Experiment gives Ca3V2O8 (R3c) a formation enthalpy of -3782.5 kJ/mol (298 K). r2SCAN predicts that Ca$_{3}$V$_{2}$O$_{8}$ in C2/m has a ΔH$_{f}$ of -3.1 eV atom⁻¹.
r2SCAN+rVV10 predicts that CaTc$_{2}$O$_{8}$ in P$\bar{3}$m1 has a ΔH$_{f}$ of -1.9 eV atom⁻¹.
r2SCAN+rVV10 gives a random substitutional alloy of MgZnTe (Mg content 63.6%) in P6$_{3}$mc a ΔH$_{f}$ of -0.8 eV atom⁻¹.
r2SCAN predicts that ordered Hg$_{0.5}$Zn$_{0.5}$S in Cm has a ΔH$_{f}$ of -0.6 eV atom⁻¹.
r2SCAN gives a random substitutional alloy of CoRhSi in Pnma a ΔH$_{f}$ of -0.5 eV atom⁻¹.
r2SCAN gives Nb$_{3}$AlC$_{2}$ in P6$_{3}$/mmc a ΔH$_{f}$ of -0.6 eV atom⁻¹.
r2SCAN gives BaAg$_{2}$GeS$_{4}$ in I$\bar{4}$2m a ΔH$_{f}$ of -0.9 eV atom⁻¹.
r2SCAN+rVV10 gives RaCl$_{4}$ in C2/m a ΔH$_{f}$ of -1.8 eV atom⁻¹.